[HSE06] theta-Al2O3, aluminum vacancy (V_Al), 4-fold O-coordinated Al site, mean distance 1.77 Å, total magnetic moment 2 μB for q = -1 and 1 μB for q = -2, metastable configuration for q = -1 (remark: such energies were too low in their lab check): vertical emission energy for radiative capture of an electron by the defect in charge state -1 = 3.49 eV, vertical excitation energy from the defect level to the CBM, initial charge state -2 = 6.15 eV, vertical emission energy for radiative hole capture at charge state -2 = 0.43 eV, E_abs for hole photoemission to the valence band from q = -1 (vertical) = 3.09 eV
[DD-PBE0 on HSE06 geometries] ferroelectric orthorhombic HfO2, tantalum at the hafnium position adjacent to carbon at the oxygen position (Ta_Hf–C_O), charge 0, spin 1/2, on the O site with 3 Hf at a mean 2.10 Å, about C1 symmetry, nucleus: O with 3 Hf at 2.04 to 2.14 Å, 2.73 Å from the atom with the most spin (remark: this charge is never the stable one; the electron may be partly the host's own): isotropic hyperfine parameter a for ¹⁷O = -16.3 MHz, axial component of the ¹⁷O hyperfine tensor, (A∥ − A_iso)/2 = -5.99 MHz, ¹⁷O NQCC = 1.77 MHz, integrated spin magnetization in the atom's Voronoi volume = 0.039 electrons